| crystal | symmetry | case | method | remark | result |
|---|---|---|---|---|---|
| ZrSiO4 | I41/amd | Li on Si's site | DD-RSH-CAM | - | E(0/2-) - E_VBM 3.22 eV; E_CBM - E(0/2-) 4.77 eV; E(2-/3-) - E_VBM 3.29 eV; E_CBM - E(2-/3-) 4.71 eV |
| gas-phase ScBr3···SiH(CH3)3 adduct formed prior to ligand exchange to ScHBr2 and SiBr(CH3)3 | - | calculated as a singlet | PW6B95-D3(BJ)//ωB97X-D3(BJ) | not checked against measurements | ΔH(298 K) relative to separated reactants -77.8 kJ/mol |
| 4H-SiC | - | Ru at the Si position (RuSi), at the h site of Si, total magnetic moment 0 μ_B for q = 0 and 1 μ_B for q = -1 | HISS | such values missed their lab check | Franck–Condon relaxation energy in charge state 0 after a vertical transition from charge state -1 0.34 eV; Huang–Rhys factor S for relaxation in charge state 0 from the geometry of charge state -1 4.1; ħΩ (charge 0, 0/-1 configuration coordinate) 75 meV; Franck–Condon relaxation energy in charge state -1 after a vertical transition from charge state 0 0.33 eV; Huang–Rhys factor S for relaxation in charge state -1 from the geometry of charge state 0 4.0; ħΩ (charge -1, 0/-1 configuration coordinate) 74 meV |
| amorphous indium zinc oxide with an atomic In:Zn ratio of 1:3 | - | O atom (bonded to 2 In and 2 Zn; 3.92 Å from the defect) at an O vacancy holding one H (charge -1; as H on metal; the missing O was bonded to 3 In and 1 Zn; nearest metals In at 1.6 Å, In at 2.0 Å, Zn at 2.3 Å, In at 2.7 Å and In at 3.6 Å) | r2SCAN meta-GGA | such values missed their lab check; a learned potential made the glass; it may ionize in a larger cell; metals trap two of the electrons, and in HSE06 such forms are almost never as stable as charge +1 | ¹⁷O NMR quadrupolar coupling parameter C_Q -1.59 MHz; EFG asymmetry parameter η 0.89 |
| Ge-I | - | Co at an interstitial site (Co_i), defect charge +1, spin moment 2 μ_B, concentration 1·10²⁰ cm⁻³, neglecting scattering by free electrons and holes | r2SCAN + T-matrix and Boltzmann transport | this method missed its lab check on dopants that give free carriers; leaves out scattering by the defect's spin or reorientation | lattice thermal conductivity at 300 K with a boundary scattering length of 20 nm 7.34 W/mK; lattice thermal conductivity at 300 K with a boundary scattering length of 100 nm 15.1 W/mK; lattice thermal conductivity at 300 K with a boundary scattering length of 1000 nm 26.8 W/mK |
| 3C-SiC (F-43m) containing 1.5×10²¹ cm⁻³ of substitutional Tl_C (3.12% of the C sublattice) | - | regularly spaced neutral dopants, constrained to the pristine r2SCAN cell, no SO coupling | LAK on r2SCAN geometries | not checked against measurements | theoretical lowest maj.-spin in-gap IB mean energy, E − E_VBM 1.45 eV; theoretical low-energy edge of the first majority-channel impurity band in the forbidden gap, referenced to the valence band edge 1.30 eV; theoretical majority-spin lowest impurity band in the gap, top above the valence band maximum 1.89 eV; occupancy f of the lowest majority-spin impurity band (IB) in the gap 100 %; localization on Tl of the lowest majority-spin impurity band in the gap 31 %; Tl-neighbor fraction of the lowest majority-spin IB in the gap 26 % |
| zincblende SiGe | - | Ag at the Si position (AgSi), an ordered alloy, charge -2, spin 1/2, about C1 symmetry, nucleus: Si with 4 Ge at 2.39 to 2.41 Å, 6.06 Å from the atom with the most spin | DD-PBE0 on HSE06 geometries | - | integrated spin magnetization in the atom's Voronoi volume 0.028 electrons |
| rutile TiO2 | - | Ru at the Ti position (RuTi), μ_tot(q = -1) = 1 μB, μ_tot(q = -2) = 0 μB | HISS | depends on the cell's size; such barriers missed their lab check, and real ones can be far lower | classical activation energy for electron capture at charge -1, from the CC diagram 0.00 eV; electron capture barrier from Marcus theory (initial charge state -1) 0.00 eV |
| Ti substituting for Ni at the coincidence interface of NiAl(110) with Ta-terminated WC-type TaN(0001) | - | one solute atom per 1.51 nm², matched at 13:20 surface cells, rotated by 16.1°, TaN strained by 1.5% and -0.6% | r2SCAN meta-GGA | this method missed its lab check; an idealized interface, with no sites tried inside the TaN; the host has moments that may be an artifact; the conductor would break within itself first | ΔW_sep per solute atom (Rice-Wang), solute on the NiAl fracture surface, negative for embrittlement 0.12 eV; shift in the work of separation per unit interface area due to segregation, for cleavage leaving the solute on NiAl 0.01 J m⁻² |
| Ni3Si | No. 221 | L12, pulled along [111], free to relax laterally and in shear | r2SCAN meta-GGA | past the first instability in r2SCAN | lateral strain in the [1-10] direction at 25% elongation -3.3 %; lateral strain in the [1-10] direction at 27.5% elongation -3.4 % |
| α-cristobalite SiO2(101) with 4.9 single silanols per nm² | - | reaction O-Mn(C5H5)* + H2O → O-Mn(OH)* + CpH (co-reactant's ligand exchange; following O-H* + MnCp2 → O-Mn(C5H5)* + CpH; the grafted Mn is bonded to one O and one OH of the surface), 1.63 nm² cell | transition-state theory on HSE06-D3(BJ)//r2SCAN+rVV10 | r2SCAN+rVV10 missed its lab check on barriers; a lower path may exist; the products lie above the transition state; the reference surface isn't in its lowest form; the reference surface relaxed to a lower form | log₁₀ of the rate of crossing the barrier from the gas, per free site, in s⁻¹, at p = 1 Torr and T = 100 °C 2.5; log₁₀ of the rate of crossing the barrier from the gas, per free site, in s⁻¹, at p = 1 Torr and T = 200 °C 2.3; log₁₀ of the rate of crossing the barrier from the gas, per free site, in s⁻¹, at p = 1 Torr and T = 300 °C 2.2; log₁₀ of the rate of crossing the barrier from the gas, per free site, in s⁻¹, at p = 1 Torr and T = 400 °C 2.2; log k (base 10, s⁻¹) referenced to the adsorbed state, T = 100 °C 4.4; log k (base 10, s⁻¹) referenced to the adsorbed state, T = 200 °C 6.1 |
| ZrO2 (polar orthorhombic Pca2₁) doped with Ca on 6.25% of the cation sublattice and charge-balanced by vacancies on 3.12% of O sites | - | (001) growth plane, 0% biaxial strain, disorder represented by a single quasi-random Zr30Ca2O62 supercell | r2SCAN+rVV10 | the polar phase is strongly distorted | Q_Bader(Ca), mean 1.60 e; Q_Bader(Zr), mean 2.69 e; Q_Bader(O), mean -1.35 e |
| the reaction HCOOH* → CHOH* + O* on Mo(110) precovered with 10.7 CO per nm² | - | 1.12 nm² cell | rev-vdW-DF2 | this method missed its lab check on clean surfaces' barriers | forward activation barrier from the adsorbed reactant 0.78 eV; reverse reaction barrier with respect to separately adsorbed products 1.33 eV; ΔE_a,app (covered − clean), with gas-phase reference states 1.37 eV |
| bare GaN(10-10) | - | band of the antisymmetric C-H stretch of CH3 bonded to N (the highest in wavenumber of 3 such; 2 modes per cell) at the reacting site after the step Hf(NMe2)4 → Hf(NMe2)3* + NMe2*, 1.0 nm² cell | DFT (PBEsol) | not checked against measurements; the product may have lower forms; rough, from few k-points | absolute IR intensity A per cell (E ∥ surface, both directions summed) 33 km/mol |
| ScH2Cl + BH3 → ScH3 + BH2Cl (gas-phase ligand exchange) | - | - | ωB97X-D3(BJ) | - | distance between the Sc and Cl atoms of the reacting bond in the first reactant 2.29 Å; Mayer bond order (MBO) of the reactive Sc–Cl bond in the first reactant 1.01; Hirshfeld charge q_Sc in reactant 1 0.72 e; d(B–H) of the reacting bond in the second reactant 1.20 Å; B–H Mayer bond order in the second reactant (reacting bond) 0.98; Hirshfeld (stockholder) charge of boron in the second reactant 0.18 e |
| Ag | No. 225 | interstitial C at the 1/2⟨110⟩ edge dislocation, 1/2⟨110⟩(111) slip system, dislocation line along ⟨112⟩, one defect every 9.9 Å along the dislocation | DFT (PBEsol) | - | nearest-neighbor distance of C in the bulk 2.14 Å; Löwdin partial charge of C in bulk material -1.22 e |
| amorphous In-Ga-Zn oxide (In:Ga:Zn = 2:3:1) | - | Ga atom (bonded to 5 O; 3.71 Å from the defect) at interstitial H (charge -1; as H on metal; nearest metals Ga at 1.6 Å, In at 1.9 Å, Ga at 2.9 Å, In at 3.3 Å and Ga at 3.4 Å) | r2SCAN meta-GGA | such values missed their lab check; a learned potential made the glass; usually not the lowest form at this charge; includes a lasting rearrangement of the glass | ⁷¹Ga quadrupolar coupling constant C_Q -10.5 MHz; EFG asymmetry parameter η 0.58 |
| Nb2N | No. 162 | dissolved Os, rich limits from the elemental reference phases or the onset of spontaneous vacancy formation, neglecting secondary compound phases | RPBE on r2SCAN geometries | not checked against measurements | Nb-rich equilibrium activation enthalpy of interstitial diffusion, with its most stable site as the zero of energy 4.65 eV; N-rich equilibrium activation enthalpy of interstitial diffusion, with its most stable site as the zero of energy 5.87 eV |
| orthorhombic PbZrO3 | - | Bi at the Pb position (BiPb), 4h position coordinated to 8 O (mean distance 2.73 Å), μ_i referenced to the elemental phases | r2SCAN with HSE06 band edges | not checked against measurements | formation energy with the Fermi level at midgap 0.35 eV; ground-state defect charge for E_F − E_V = E_g/2 1 e |
| alpha-GeSe | Pnma | Bi on Se's site | DD-RSH-CAM | may be too deep; spin-orbit coupling matters here, and is left out; a charge may not be stable; a less sure level; this method missed its lab check | E(+/0) - E_VBM 0.25 eV; E_CBM - E(+/0) 1.05 eV |
| the sublimation 1/2 Ti2(C8H14NO2)2(OiPr)6(s) → TiC17H35NO5(g) (C8H14NO2 has SMILES COCCN=C(C)C=C(C)[O-]) | - | molecular crystal, space group P-1, 1 formula unit per primitive cell, hypothetical packing copied from the Zr analogue | r2SCAN+rVV10//rev-vdW-DF2 | the same calculation in rev-vdW-DF2 missed its lab check on differences between like compounds | electronic energy change on sublimation (no vibrational terms) 152.2 kJ/mol; enthalpy of sublimation at 298 K 147.3 kJ/mol |
| interstitial Rh in amorphous Nb2O5 | - | charge: +3, configurational average over supercells | PBEsol on r2SCAN geometries | not checked against measurements; a learned potential made the glass | ΔE‡ for 10 Å migration from the lowest-energy site 2.55 eV |
| N on O's site in amorphous In-Ga-Zn oxide (In:Ga:Zn = 1:1:4) | - | - | HSE06 hybrid DFT | a learned potential made the glass; not checked against measurements, and a related check on crystals missed; a single hole may be bound too weakly | σ[ε(+1/0)], site-to-site 0.43 eV; SD over sites of the (+1/0) CTL above the VBM 0.41 eV |
| (10-10) face of beta-Si3N4 bearing 4.5 NH2 and 4.5 NH species per square nanometre | - | Zn atom (bonded to 2 C, and to N of the surface) of intact adsorbed ZnEt2, adsorbate coverage of 0.76 per nm² | HSE06 ΔSCF on r2SCAN+rVV10 geometries | its lab check passed, but had no case like this; its calibration, in a metal, may not carry over | BE(Zn 2p3/2) relative to E_vac of the surface prior to adsorption (single-line experimental calibration) 1025.65 eV |